DFT results

According to optB88-vdW//rev-vdW-DF2, SiICH2CHCH2 on the Co/Si-terminated (100) surface of CoSi (remark: the same calculation in rev-vdW-DF2 missed its lab check) has a ΔE_form (ref. CH4(g), SiH4(g), HI(g), H2(g)) of -0.25 eV.

According to r²SCAN, O_i in amorphous InGaZnO4 generated with a cooling rate of 3 K/ps (at a site where it rests at charge 0 as a peroxide ion, with O bonded to Zn at 2.08 Å, Ga at 2.20 Å, Zn at 2.21 Å, and O bonded to Ga at 1.93 Å, In at 2.20 Å, Fermi level at the conduction band minimum, against ½O2) (remark: a learned potential made the glass; not checked against measurements, and a related check on crystals missed; a single hole may be bound too weakly; one site in one model) has a defect formation energy, q = -1 of -0.19 eV.

According to RPBE//rev-vdW-DF2, c-C(CH)CCCCHCH/Ru(10-15) (remark: the same calculation in rev-vdW-DF2 missed its lab check) has a reaction energy of formation from gaseous CH4 and gaseous H2 of 9.78 eV.

At the optB88-vdW//rev-vdW-DF2 level, CH3CHOH on Rh(111) with 9.9 preadsorbed CO per nm² (slab area 1.01 × 10⁻¹⁴ cm² per cell) (remark: the same calculation in rev-vdW-DF2 missed its lab check on clean surfaces; includes a transfer of charge that depends on the cell, and is probably overstated) shows a formation energy w.r.t. CH4(g) + H2O(g) + H2(g) of 1.16 eV.

At the optB88-vdW//rev-vdW-DF2 level, adsorbed AlH3F on Ir(111) (remark: the same calculation in rev-vdW-DF2 missed its lab check; a bond is so stretched that an adsorbate may be little more than its pieces) shows an energy of formation from Al(s), HF(g) and H2(g) of -5.04 eV.

At the RPBE//rev-vdW-DF2 level, BHOC(CF3)(CHC(CF3)(O)) adsorbed on Cu(111) (remark: the same calculation in rev-vdW-DF2 missed its lab check) shows a formation energy with gas-phase BH3, H2O, CH4, HF and H2 molecules as reference of 12.00 eV.

According to DD-PBE0, substitutional N at the O site in a-InGaZnO with In:Ga:Zn = 1:2:1 (relative to half a molecule each of N2 and O2, electron chemical potential at the CBM, O site with original nearest neighbours Ga at 1.84, 1.87 Å and Zn at 2.33 Å) (remark: a learned potential made the glass; not checked against measurements, and a related check on crystals missed; one site in one model) has a defect formation energy, q = +1 of 6.07 eV and a defect formation energy, q = -1 of 3.38 eV.

At the optB88-vdW//rev-vdW-DF2 level, B2 on Al-terminated Al3Ta(110) (remark: the same calculation in rev-vdW-DF2 missed its lab check) shows a reaction energy of formation from gaseous BH3 and gaseous H2 of -0.37 eV.

According to HISS, O vacancy in the vicinity of the a-InGaZnO4/a-Al2O3 interface (2.0 Å from interface 2 in a-Al2O3, coordinated by 2 Al, EF at the a-InGaZnO4 VBM, chemical potential referenced to O2 molecules) (remark: one site in one model; not checked against measurements) has a formation energy (q = +1) of 2.76 eV and a formation energy (q = 0) of 6.32 eV.

According to r2SCAN+rVV10//rev-vdW-DF2, SiHCl2* on Si-terminated C54-TiSi2(111) (remark: the same calculation in rev-vdW-DF2 missed its lab check) has a formation energy w.r.t. HCl(g) + SiH4(g) + H2(g) of -2.29 eV.

According to HISS, fluorine interstitial defect in amorphous In-Ga-Zn oxide of metal composition In:Ga:Zn = 1:1:4 (site occupied as fluoride at defect charge -1, F shared by two Zn cations 1.96 and 2.03 Å away, electron chemical potential at the CBM, ½F2 reference state) (remark: a learned potential made the glass; not checked against measurements; one site in one model) has a defect formation energy, q = -1 of -3.69 eV.

At the r2SCAN+rVV10//rev-vdW-DF2 level, SiClF on CsCl-structured RuSi(110), mixed Ru/Si termination (remark: the same calculation in rev-vdW-DF2 missed its lab check) shows a ΔE_form (ref. HF(g), SiH4(g), HCl(g), H2(g)) of -3.18 eV.

According to rev-vdW-DF2, CNH2 on Si-terminated NbSi2(10-12) (remark: this method missed its lab check; the surface itself rearranges) has a formation energy w.r.t. CH4(g) + NH3(g) + H2(g) of 1.18 eV.

According to RPBE//rev-vdW-DF2, CHNC adsorbed on Co(0001) (remark: the same calculation in rev-vdW-DF2 missed its lab check) has a formation energy w.r.t. CH4(g) + NH3(g) + H2(g) of 4.98 eV.

At the r2SCAN+rVV10//rev-vdW-DF2 level, adsorbed NH2 on Mo(111) (remark: the same calculation in rev-vdW-DF2 missed its lab check) shows a reaction energy of formation from gaseous NH3 and gaseous H2 of -1.33 eV.

At the HISS level, interstitial H near the interface of amorphous HfO2 on amorphous In3GaZn2O8 (3.0 Å into the amorphous In3GaZn2O8 from interface 1, bonded to 1 O at charge +1, bonded to 1 Ga + 1 In at charge -1, Fermi level at the VBM of amorphous In3GaZn2O8, against H2 molecules) (remark: one site in one model; not checked against measurements) shows a formation energy (q = +1) of -3.42 eV, a formation energy (q = 0) of 2.39 eV and a formation energy (q = -1) of 4.40 eV.